Simulation summary

rhombohedral CsRbScAgF6 in R3 was studied in LDA, where its average electron effective mass equals 0.52 m0. tetragonal ordered Mg0.4Cd0.6S in I-4m2 was studied in PBEsol, where its average volume per atom equals 24 Å3/atom.